r2SCAN meta-GGA gives Ag2Mg2CS (space group P4mm) (on the lattice of Na2Mg2CS) a calculated E_gap of 0.72 eV.
PET-OMAD-S (machine-learned potential) gives InBAlAs3 (space group Imm2) a Voigt–Reuss–Hill shear modulus of 36.35 GPa and a Young's modulus (Voigt–Reuss–Hill average) of 94.04 GPa.
DFT (PBE) predicts that IrSn2 (space group Fm-3m) (at 1 GPa) has a D(E) averaged from about 0.2 eV below to about 0.2 eV above EF of 0.420 states/eV per atom and an avg. Fermi velocity vF of 7.769 10⁵ m/s.
PW91 gives ZrTi3Si3Ge (space group Pm) (+1.5% biaxial strain in the (010) plane, other dimensions held) a D(E) averaged from about 0.2 eV below to about 0.2 eV above EF of 0.324 states/eV per atom.
r2SCAN meta-GGA predicts that fcc Cu has a B0 of 161 GPa. Measurements on it find a bulk modulus of 131 GPa (approximate).
DFT (PBE) gives SiSe2 (space group I-42d) an elastic stiffness c33 of 35.44 GPa, an elastic stiffness c44 of 22.02 GPa, a νH of 0.203, a vL (polycrystal) of 3.199 km s⁻¹, a S-wave velocity of the polycrystalline material of 1.954 km s⁻¹ and a Debye temperature derived from elastic moduli of 212.8 K.
DFT (PBEsol) gives Mn3NCl3 (space group Pm-3m) an average volume per atom of 16.0 A^3/atom.
DFT (PBEsol) gives AlH3 (space group R-3c) (remark: without LO-TO splitting) a highest optical phonon frequency at Γ of 1935 cm⁻¹.
SevenNet-l3i5 (machine-learned potential) predicts that orthorhombic W₂IrNi (space group Pmmm, #47) (remark: doubtful: it relaxed to a cell whose proportions differ from the given one's by over 8%) has a min. optical phonon freq. at Γ (imag. as negative) of 71.60 cm⁻¹.
DFT-LDA predicts that orthorhombic RuCoNi₃Al₅ (space group Amm2, #38) (+3% [010] uniaxial strain, lateral dimensions fixed) has a D(E) averaged from about 0.2 eV below to about 0.2 eV above EF of 0.570 states/eV per atom, a spin polarization ratio near the Fermi energy of -2.14 % and a highest spin moment of any atom of 0.216 Bohr magnetons.
DFT (PBE) gives cubic HfTa₃C₄ (space group Pm3̄m, #221) (+3% isotropic strain within the (111) plane) (remark: without LO-TO splitting) a highest optical phonon frequency at Γ of 616 cm⁻¹.
HSE06@PBE predicts that K3SbTe4 (space group R3c) has a calculated E_gap of 1.05 eV.